Ta2NiSe7 in C2/m, No. 12, r2SCAN structure, axes b < a < c by DFT-PBEsol (remark: without dispersion, so weakly bound layers or chains may lie too far apart) -> mean Fermi velocity vF 3.09 ×10⁵ m/s
TaS3 in C2/m, r2SCAN structure, axes b < c < a by r2SCAN + SOC (remark: without dispersion, so weakly bound layers or chains may lie too far apart) -> mean Fermi velocity vF 5.58 ×10⁵ m/s
LuPdGe in Imm2, No. 44, r2SCAN structure, axes a < c < b by DFT-HSE06 -> mean Fermi velocity vF 6.07 ×10⁵ m/s